Simulation summary

Compound; Functional; Remark; Result
1L-MoSe2 on a Bi(0001) electrode; r2SCAN+rVV10 with HSE06 band edges; this method failed a lab check: a barrier's change between two contacts, against spectra; "n-SBH 0.272 eV; p-SBH 1.533 eV"
amorphous Si0.9Be0.1O1.9 on GaN; r2SCAN with hybrid band edges; "a learned potential made the glass; this method failed a lab check: barrier for electrons"; conduction band offset (Si0.9Be0.1O1.9 minus GaN) 3.824 eV
RuAl(110) on an InGaAs2(100) [zincblende (110)] substrate; r2SCAN+rVV10 with HSE06 band edges; this method failed a lab check: a barrier's change between two metals on one substrate; "n-SBH -0.07 eV; p-SBH 0.63 eV"
Cs(100) on a TiO2(112) [I4_1/amd] substrate; r2SCAN+rVV10 with HSE06 band edges; this method failed a lab check: a barrier's change between two metals on one substrate; "n-SBH 0.13 eV; p-SBH 3.46 eV"
amorphous Al0.7Mg0.3O1.35/1L-WSe2 heterojunction; r2SCAN with hybrid band edges; "a learned potential made the glass; this method failed its lab check"; "conduction band offset (Al0.7Mg0.3O1.35 minus WSe2) 1.828 eV; valence band offset (barrier for holes from WSe2 into Al0.7Mg0.3O1.35) 3.365 eV"
V in contact with N-terminated diamond(100); r2SCAN with HSE06 band edges; this method failed its lab check; "n-SBH 3.37 eV; p-SBH 1.93 eV"
RhSi in contact with Si(110), with In segregated at the interface; r2SCAN with HSE06 band edges; this method failed its lab check; "n-SBH 0.68 eV; p-SBH 0.43 eV"
Ti2O(0001) on a Fe2O3(0001) substrate; r2SCAN+rVV10 with HSE06 band edges; this method failed a lab check: a barrier's change between two metals on one substrate; "n-SBH 0.90 eV; p-SBH 2.54 eV"
ZrSi2(010) on a MgCN2(01-12) substrate; r2SCAN+rVV10 with HSE06 band edges; this method failed a lab check: a barrier's change between two metals on one substrate; "n-SBH 1.23 eV; p-SBH 3.80 eV"
HfC in contact with AlGaN2(0001); r2SCAN with HSE06 band edges; this method failed its lab check; "n-SBH 3.09 eV; p-SBH 1.09 eV"
amorphous HfSiO4/4H-SiC heterojunction; r2SCAN with hybrid band edges; "a learned potential made the glass; this method failed a lab check: barrier for electrons"; conduction band offset (HfSiO4 minus 4H-SiC) 1.561 eV
YSe(100) on a BaWO4(001) substrate; r2SCAN+rVV10 with HSE06 band edges; this method failed a lab check: a barrier's change between two metals on one substrate; "n-SBH 0.58 eV; p-SBH 5.64 eV"